Computed values

| Formula | Symmetry | Method | Remark | E_form [eV/atom] | measured |
|---|---|---|---|---|---|
| MoSe₃TeZr | P3m1 | rVV10 | - | -0.67 | - |
| Cu₂In intermetallic | P4/nmm | GGA-PBEsol | - | 0.05 | Cu2In (η, P63/mmc): formation enthalpy -24 kJ/mol |
| B₂CaS₆Si | P1 | RPA@r2SCAN | - | -1.04 | - |
| chalcopyrite beryllium silicon nitride | - | PET-OMat-S+D3(BJ) (machine-learned potential) | - | -1.39 | - |
| C₂Ge₂SnTi₃ | Pmm2 | GGA-PBEsol | - | 0.18 | - |
| SrSnS2 | Pmc21 | rVV10 | - | -1.49 | - |
| AsAu₂BBa | I4mm | HSE | - | -0.24 | - |
| ScNb₂Al intermetallic | P4/mmm | optB86b-vdW | - | -0.15 | - |
| Mo₂RuCu intermetallic | Fm3̄m | BEEF-vdW | - | 0.42 | - |
| NPTi₂ | R3m | MACE-MPA-0 (machine-learned potential) | - | -1.40 | - |
| indium gallium aluminum nitride (InGa₂Al₂N₅) | Imm2 | LDA | doubtful: it includes the strain energy of another functional's geometry | -1.03 | - |
| Ca2Au3Ga | Pmm2 | r²SCAN | - | -0.75 | - |
| Ga₂Ge₃La₄Si₃ | C2 | LDA | doubtful: it includes the strain energy of another functional's geometry | -0.74 | - |
| thallium lead iodide | I4/mcm | GGA-PBEsol | - | -0.71 | - |
| CsF₅RbSb | Amm2 | GGA-PBEsol | - | -2.63 | - |
| manganese palladium germanide (Mn₄Pd₄Ge) | I4/mmm | GGA-PBEsol | not the ground state | -0.06 | - |
| sodium silver oxide (NaAgO₂) | C2/c | r²SCAN | - | -0.73 | - |
| CoGeN₂ | P6₃/mmc | GGA-PBEsol | - | 0.30 | - |
| GdOSe₂Te | P4/nmm | r²SCAN | - | -1.65 | - |
| BiHBr2 | P63/mmc | r2SCAN+D3(BJ) | - | -0.51 | - |
| HfS₃SeTi | Cm | HSE06+D3(BJ) | - | -1.65 | - |
| Ag2PbS3 | Cmc21 | vdW-DF3-opt2 | - | -0.14 | - |
| ordered HgTe₀.₇₅Se₀.₂₅ | P4̄3m | r²SCAN | - | -0.20 | - |
| AuCuGaInTe₄ | I4̄ | r2SCAN+rVV10+SOC | - | -0.27 | - |
| molybdenum germanide (Mo₂Ge) | P4/nmm | r²SCAN | - | 0.04 | - |
| Al₂Ga₃P₃Sb₂ | R3m | r2SCAN+rVV10 | - | -0.36 | - |
| AsNb₃P₃Ta | Pmm2 | PET-OMat-S (machine-learned potential) | - | -0.88 | - |
| LiScIrAs | F-43m | WC | - | -0.76 | - |
| ordered InSe₀.₅S₀.₅ | P2/m | GGA-PBEsol | doubtful: it relaxed to a cell whose proportions differ from the given one's by over 8% | -0.49 | - |
| Fr2Na3I5 | C2/m | optB86b-vdW | doubtful: it includes the strain energy of another functional's geometry | -1.63 | - |
| scandium indium selenide (ScInSe₂) | R3m | AM05 | doubtful: it includes the strain energy of another functional's geometry | -1.14 | - |
| NiRh₃Al₈ intermetallic | Pm3̄m | MS-B86bl | - | -0.62 | - |